Within r²SCAN, Ga5 Pd2 Sc5(013) surface (space group Immm) is found to have a surface energy of 1.43 J/m².
Within r2SCAN+rVV10, Bi1 Ca2 Pd2 (space group Immm) (remark: with spin-orbit coupling) is found to have an energy above competing phases of 56 meV/atom.